Calculated properties

Fr₂I₆Pu (space group Fm3̄m, No. 225) by r2SCAN+rVV10 -> volume per atom 46.0 Å^3/atom
Hf2GeSi (space group P21/m) by DFT (r2SCAN) -> density of states at the Fermi energy 0.18 per eV per atom
CrKO₇V₂ (space group P2/c, No. 13) by r2SCAN+U -> K 3p orbital occupancy per atom 6.0, K 3p-band center vs. VBM (occupied states) -11.96 eV, Cr 3d orbital occupancy per atom 4.0, Cr 3d-band center vs. VBM (occupied states) -2.19 eV, V 3d orbital occupancy per atom 2.9, V 3d-band center vs. VBM (occupied states) -4.06 eV
Rb2Sc2ZrS6 (space group C2/m) by r2SCAN+rVV10 -> Vzz(Rb) -7.26 ×10²¹ V/m², rubidium electric field gradient (EFG) asymmetry parameter 0.02, abs(CQ) for Rb 23.4 MHz, maximum rubidium nuclear quadrupole resonance (NQR) frequency 11.7 MHz, Vzz(Sc) 0.121 ×10²¹ V/m², scandium electric field gradient (EFG) asymmetry parameter 0.58
La5Pd5Au2 (space group C2/m) by DFT (r2SCAN) -> formation energy from the elements -0.84 eV atom⁻¹
AgS₆Tl₃U₂ (space group C2/m, No. 12) by r2SCAN+rVV10 -> average atomic basin volume of thallium from Bader analysis 29.0 Å³, average atomic basin volume of silver from Bader analysis 20.2 Å³, average atomic basin volume of uranium from Bader analysis 19.4 Å³, average atomic basin volume of sulfur from Bader analysis 26.7 Å³
BrI₅Rb₂Th (space group I4mm, No. 107) by r2SCAN+rVV10 -> electron effective mass in the ab plane 1.7 m_0, me*[001] 9.4 m_0
AsCrO₄ (space group Cmcm, No. 63) by r2SCAN+U shifted to the HSE06 gap -> a-axis refractive index at 589 nm 1.92, b-axis refractive index at 589 nm 2.00, RI at 589 nm (along c) 2.00
GaI₂ (space group R3c, No. 161) by r2SCAN+rVV10 -> formation energy from the elements -0.48 eV atom⁻¹
C₉H₉NO₅S (space group P1̄, No. 2) by r2SCAN+rVV10 -> N 2p orbital occupancy per atom 3.5, N 2p-band center vs. VBM (occupied states) -6.68 eV, S 3p orbital occupancy per atom 1.3, S 3p-band center vs. VBM (occupied states) -6.38 eV
YRuGe2 (space group P21/m) by DFT (r2SCAN) -> unscreened Drude ħω_p 3.56 eV, lowest unscreened intraband plasma energy over electric-field directions 2.38 eV, energy of the lowest-lying plasmon 17.17 eV, solar absorptivity of the opaque material 50 %, daylight transmission at 10 nm thickness 30 %, spectral width of the indefinite-permittivity range 0.00 eV
Ca₂GaIn₅ (space group I4/mmm, No. 139) by DFT (r2SCAN) -> average atomic basin volume of calcium from Bader analysis 14.3 Å³, average atomic basin volume of indium from Bader analysis 28.7 Å³, average atomic basin volume of gallium from Bader analysis 26.5 Å³
In₂PdSn₄Sr₂ (space group I4/mmm, No. 139) by DFT (r2SCAN) -> calculated bandgap 0.00 eV
Y4Cu3Ga (space group R-3m) by DFT (r2SCAN) -> calculated bandgap 0.00 eV
Mg₅Pb₃Rb₂ (space group I4/mmm, No. 139) by DFT (r2SCAN) -> formation energy from the elements -0.23 eV atom⁻¹
OScZr₃ (space group Pm3̄m, No. 221) by DFT (r2SCAN) -> nearest-neighbour Zr–O distance 2.27 Å, nearest-neighbour Sc–Zr distance 3.22 Å